Calculated properties

- GaPt₂Mg₃Ca₂ (space group Cm): r²SCAN occupation n_5d per Pt atom 9.4, band center ε_5d − E_F of occupied Pt states -3.36 eV, occupation n_4s per Ga atom 1.6, band center ε_4s − E_F of occupied Ga states -6.24 eV, occupation n_4p per Ga atom 2.9, band center ε_4p − E_F of occupied Ga states -2.59 eV
- AcSiBO5 (space group P3121): r²SCAN energy offset between the first and second valence bands 0.38 eV
- AuRhSr₂Ba₆ (space group Fm3̄m): r²SCAN imaginary part of the interband dielectric function at 3 eV 5.4, imaginary part of the interband dielectric function at 5 eV 2.0
- Fe2Rh9Zn (space group P4/mmm): r²SCAN Fe–Rh nearest-neighbor distance 2.64 Å, shortest Rh–Rh bond length 2.66 Å, Rh–Zn nearest-neighbor distance 2.67 Å
- Co₅Ta₄ (space group I4/mmm): r²SCAN net spin moment μ_S from a spin-orbit calculation 4.27 μB per formula unit
- CuNiSr₂N (space group P4/mmm): r²SCAN avg. Im ε_inter for λ from 800 to 2500 nm 14
- UTh₃Sr₃N₈ (space group R3̄m): r²SCAN electric field gradient V_zz at Sr -7.37 ×10²¹ V/m², asymmetry parameter of the electric field gradient at Sr 0.62, abs(C_Q) for Sr 54.4 MHz, highest NQR transition frequency for Sr 8.78 MHz, electric field gradient V_zz at Th 52.5 ×10²¹ V/m², asymmetry parameter of the electric field gradient at Th 0.48
- SnInF₃ (space group P2₁/m): r2SCAN+rVV10 (remark: elastically unstable) 44 component of the elastic stiffness tensor in Voigt notation 5.9 GPa, 55 component of the elastic stiffness tensor in Voigt notation 7.9 GPa, 66 component of the elastic stiffness tensor in Voigt notation 13.7 GPa, 15 component of the elastic stiffness tensor in Voigt notation -2.0 GPa, 25 component of the elastic stiffness tensor in Voigt notation -2.3 GPa, 35 component of the elastic stiffness tensor in Voigt notation 5.0 GPa
- Ga₂FeSeS₃ (space group P1): r²SCAN 24 component of the elastic stiffness tensor in Voigt notation -3.3 GPa, 25 component of the elastic stiffness tensor in Voigt notation -0.5 GPa, 26 component of the elastic stiffness tensor in Voigt notation 2.6 GPa, 34 component of the elastic stiffness tensor in Voigt notation -2.7 GPa, 35 component of the elastic stiffness tensor in Voigt notation -2.7 GPa, 36 component of the elastic stiffness tensor in Voigt notation 1.2 GPa
- ULiF₅ (space group I4₁/a): r2SCAN+U bulk modulus divided by modulus of rigidity 1.87, v_l 4.73 km s⁻¹, transverse speed of sound 2.64 km s⁻¹, v_m 2.94 km s⁻¹, Debye temperature (Θ_D) 374 K, minimum lattice thermal conductivity 1.0 W/mK
- Ti₄PdS₈ (space group R3̄m): r²SCAN heat of formation -1.33 eV per atom
- Co₂La₂Te (space group P6₃/mmc): r²SCAN ρλ along the worst axis 87.9 ×10⁻¹⁶ Ω m², transport spin polarisation -25 %
- dolomite-type MnSnB₂O₆: r2SCAN+U average QTAIM atomic volume of Mn 10.0 Å³, average QTAIM atomic volume of Sn 9.7 Å³, average QTAIM atomic volume of B 1.5 Å³, average QTAIM atomic volume of O 13.1 Å³
- TlPO₃ (space group P4̄2₁c): HSE06 calculated direct band gap 4.60 eV, calculated SOC-corrected band gap 4.30 eV, calculated minimum vertical band gap in the presence of SOC 4.37 eV
- AlTbTeO₆ (space group P312): r²SCAN average QTAIM charge of Tb 2.34 e, average QTAIM charge of Al 2.59 e, average QTAIM charge of Te 3.47 e, average QTAIM charge of O -1.40 e
- ZnNb₃Ta₄ (space group P4/mmm): r²SCAN ρλ along the worst axis 16.4 ×10⁻¹⁶ Ω m²
- Ba3Mg4In4 (space group Immm): r²SCAN electronic density of states at the Fermi level N(E_F) 0.50 per eV per atom
- Sc5TiAl3 (space group P63/mcm): r²SCAN electronic density of states at the Fermi level N(E_F) 0.85 per eV per atom
- IrUGe (space group Pnma): r²SCAN average QTAIM atomic volume of U 19.3 Å³, average QTAIM atomic volume of Ir 22.0 Å³, average QTAIM atomic volume of Ge 15.8 Å³
- Co(NO3)2·2H2O (space group P21/c): r2SCAN+U+rVV10 occupation n_3d per Co atom 7.2, VBM-referenced center of mass of the occupied Co 3d partial DOS -2.06 eV, occupation n_2p per N atom 1.8, VBM-referenced center of mass of the occupied N 2p partial DOS -8.14 eV, occupation n_1s per H atom 0.4, VBM-referenced center of mass of the occupied H 1s partial DOS -7.33 eV
- SnPd₃Ca₂ (space group R3̄m): r²SCAN compression modulus 92 GPa
- Zn₂AuTi (space group F4̄3m), Au-197 Mossbauer data: r²SCAN quadrupole splitting ΔE_Q of Au 0.00 mm/s
- PdZn₂O₄ (space group Imma): r²SCAN c-axis electron effective mass 0.43 mₑ, electron effective mass along the a axis 0.46 mₑ, electron effective mass along b 0.61 mₑ
- Ta₆CN₂ (space group P3̄1m): r²SCAN compression modulus 296 GPa